Computed values

crystal & symmetry & case & functional & density of states within about 0.4 eV of the Fermi energy [states/eV per atom] \\
\hline
FeB-type TiSi & No. 62 & Al$_{\mathrm{Si}}$, sublattice concentration 1/16 & RPBE & 0.439 \\
rock-salt TaC & Fm-3m & neutral H interstitial, 32-atom cell & DFT (PBEsol) & 0.292 \\